At the r2SCAN meta-GGA level, RbBiS<sub>2</sub> (R-3m) shows a net magnetic moment μ of 0.00 Bohr magnetons per atom.

At the HSE06+D3 level, PtSn<sub>3</sub>Se<sub>2</sub>S<sub>6</sub> (P-3m1) shows a net magnetic moment μ of 0.00 Bohr magnetons per atom.

In the lab, BiFeO3 (perovskite) shows a saturation moment per atom of 0.01 μB (in a saturating field, 5 K, weak ferromagnetism of canted antiferromagnet, epitaxial film, SQUID magnetometry). According to r²SCAN+U, rhombohedral bismuth ferrite (R3c) has a net magnetic moment μ of 0.00 Bohr magnetons per atom.

According to r2SCAN meta-GGA, W<sub>3</sub>Si<sub>2</sub> (I4/mmm) has a net magnetic moment μ of 0.00 Bohr magnetons per atom.

At the HSEsol level, Ag<sub>3</sub>Sn<sub>2</sub>Si<sub>3</sub>P<sub>6</sub> (I-43m) shows a net magnetic moment μ of 0.00 Bohr magnetons per atom.

At the r2SCAN meta-GGA level, LiCu<sub>2</sub>TaS<sub>4</sub> (P-42m) shows a net magnetic moment μ of 0.00 Bohr magnetons per atom.

According to r2SCAN meta-GGA, Hf<sub>3</sub>Ta<sub>7</sub>C<sub>6</sub> (Pm) has a net magnetic moment μ of 0.00 Bohr magnetons per atom.

According to r²SCAN+rVV10, HgIn<sub>2</sub>Te<sub>3</sub>Se (P3m1) has a net magnetic moment μ of 0.00 Bohr magnetons per atom.